DFT results

| Crystal | Symmetry | Case | Theory | Remark | Result |
|---|---|---|---|---|---|
| the aqueous cleavage of the Ge-H bond of GeH(GeH3)2-H (a cluster model of germanium) by water (helped by HF) | - | 3 further explicit waters, etchant at 1 mol/L, direct path with no adduct | PBE0-D3(BJ)/SMD//B3LYP-D4 | this method missed its lab check | Gibbs free energy of the reactant complex relative to the separated reactants at 25 °C 24.0 kJ mol⁻¹; G(TS) − ΣG(isolated reactants) at 25 °C for Ge–O formation and Ge–H scission with H transfer 151.9 kJ mol⁻¹; relative free energy of the product complex (PC) at 25 °C, with the sum of the isolated reactants set to zero 26.9 kJ mol⁻¹ |
| antiparallel bilayer of MoSe2 on WSe2 midway between AbA BaB and AbA CbC stacking | - | sites lettered from the bottom, anions in capitals, strained to a common lattice, doped by two symmetric gates, carriers at 300 K, atoms held fixed | rev-vdW-DF2 | not checked against measurements | electronic free energy relative to AbA BaB stacking with 3×10¹³ electrons per cm² 26.47 meV per unit cell |
| In-Ga-Zn oxide (amorphous, 1:1:2 metal atomic ratio) | - | O atom (bonded to 3 In and 1 Zn at 2.01 to 2.64 Å), defect-free, quenched sample 5 | r2SCAN with semicore states | such values missed their lab check; a learned potential made the glass | nuclear quadrupole coupling constant C_Q of ¹⁷O -2.57 MHz |
| otherwise H-terminated Si(001)-(2×1) with rebonded SB steps | - | reaction NH3(g) → NH2* + H* (dissociative adsorption) at the two atoms of the upper terrace's last dimer (bare Si and bare Si), 4.73 nm² cell | transition-state theory on RPBE//r2SCAN+rVV10 | r2SCAN+rVV10 missed its lab check on barriers | log10 of the gas-surface reaction rate in s⁻¹ per free site at a reactant gas pressure of 1 Torr and 400 °C 3.4; log10 of the gas-surface reaction rate in s⁻¹ per free site at a reactant gas pressure of 1 Torr and 600 °C 3.2; log10 of the gas-surface reaction rate in s⁻¹ per free site at a reactant gas pressure of 1 Torr and 800 °C 3.1; log10 of the gas-surface reaction rate in s⁻¹ per free site at a reactant gas pressure of 1 Torr and 1000 °C 3.0; log10 of the rate coefficient in s⁻¹ for crossing the barrier out of the adsorbed state at 400 °C 8.7; log10 of the rate coefficient in s⁻¹ for crossing the barrier out of the adsorbed state at 600 °C 9.7 |
| AlRh | Pm-3m | freestanding 1.83-nm-diameter nanowire oriented along the [110] direction, 84 atoms per repeat, as Al42Rh42, 300 K, current along the wire | RPBE on rescaled r2SCAN geometries | not checked against measurements; the k-mesh may miscount a channel | Sharvin conductance 11.2 G₀; ballistic conductance per unit cross-sectional area 0.321 ×10¹⁵ S/m²; bulk-normalized ballistic conductance per area 0.765; electrical conductivity normalized to the bulk value for the same constant relaxation time 0.417 |
| zinc-blende CdS | - | Fe_{Cd} | DD-RSH-CAM | this method missed its lab check on levels | photoluminescence linewidth at 300 K for recombination of a conduction-band electron with the defect in charge state +1 0.38 eV |
| B4 OZn | - | (F_{O}–N_{O}) defect complex, charge 0, Cs symmetry, local vibrational mode: the highest of 4, mainly a stretch of Zn-N | RPBE at r2SCAN's lattice | its lab check passed, but had no case like this | harmonic wavenumber for a supercell of 72 lattice sites with single-k-point sampling 681 cm⁻¹ |
| monoclinic HfO2 | P2_1/c | C_{O}, in its lowest form at each charge | HSE | not checked against measurements | (+/3+) thermodynamic transition level above the valence band edge 2.88 eV; pressure coefficient of the (+3/+1) transition level relative to the valence band maximum 8 meV/GPa; shift per unit pressure of the (+3/+1) trap depth measured from the conduction band edge, E_C − E_T -7 meV/GPa |
| SiH3N(CH3)2* on Si-terminated tetragonal MoSi2(112) with O* preadsorbed at 12.1 nm⁻² | - | 1.24 nm² cell | rev-vdW-DF2 | the surface itself rearranges; the layer has a lower arrangement that the search missed; may include a further rebuilding of the surface | nearest-neighbour N_ads–Si_surf distance 2.01 angstrom; length of the C–N bond in the adsorbed state 1.51 angstrom; length of the N–Si bond in the adsorbed state 1.84 angstrom; longest Si-H bond length in the adsorbate 1.49 angstrom |
| monoclinic ZrO2 | P21/c | interstitial Ni | DD-RSH-CAM | a lower state may be missing; a further charge may be stable; the carriers may be the host's own; a charge may not be stable; this method missed its lab check | highest stable defect charge state 4 e |
| monoclinic (P21/c) ZrO2 with Al on 12.5% of the cation sites and compensating vacancies on 3.12% of the O sites, with the dopants filling adjacent cation planes in turn, normal to the polar phase's a axis | - | stress-free, Zr28Al4O62 cell | r2SCAN+rVV10 | - | density ρ 5.553 g/cm³; effective IR-active phonon frequency 346 cm⁻¹ |
| V_O in a-In-Ga-O (In:Ga = 1:5) | - | 180-atom sample no. 3 | HSE06 + transition-state theory with r2SCAN prefactors | a learned potential made the glass; not checked against measurements; corrected for the glass's own relaxation | activation energy of the defect's diffusivity at charge +2, 100 to 400 °C 1.79 eV; Arrhenius pre-exponential of the diffusivity as log10(D_0 in cm²/s), q = +2, T = 100–400 °C -1.6 |
| anatase TiO2 | - | (100) film at +1% biaxial strain, space group Imma, the ideal anatase cell's axes | LDA | the same calculation in PBEsol on the r2SCAN+rVV10 structure missed its lab check | ε_∞,aa 6.99; high-frequency dielectric constant along b 6.78; cc component of the high-frequency dielectric tensor ε_∞ 6.29 |
| corundum (Al2O3) | - | Ir_{i}, net spin 0 μB at charge -1 and 1 μB at charge -2 | r2SCAN + one-dimensional multiphonon theory with HSE06 coupling | the same atoms are lower as another defect; one vibration describes it poorly; such values missed their lab check badly, and real capture can be far faster | σ_n(T = 300 K) for direct multiphonon capture of an electron at a defect of charge -1 7.9e-24 cm² |
| F on O's site in amorphous In-Ga-Zn oxide (In:Ga:Zn = 2:3:1) | - | at an O site originally bonded to Ga at 1.91 Å, Zn at 1.95 Å, Zn at 1.98 Å, In at 2.20 Å | DD-PBE0 | a learned potential made the glass; not checked against measurements; one site in one model; the ion has left its site, so it's more like an interstitial near a neutral vacancy; a lower form of another sort isn't counted | (−/+) thermodynamic transition level below the conduction band edge 0.22 eV |
| In-Ga-Zn oxide (amorphous, 1:2:1 metal atomic ratio) | - | Zn atom (bonded to 4 O; 3.41 Å from the defect) at interstitial H (charge -1; as H on metal; nearest metals Zn at 1.5 Å, Ga at 2.1 Å, In at 3.3 Å, Zn at 3.4 Å and Ga at 3.5 Å) | LAK on r2SCAN geometries | such values missed their lab check; a learned potential made the glass; usually not the lowest form at this charge; includes a lasting rearrangement of the glass | ⁶⁷Zn quadrupolar coupling constant C_Q 28.9 MHz |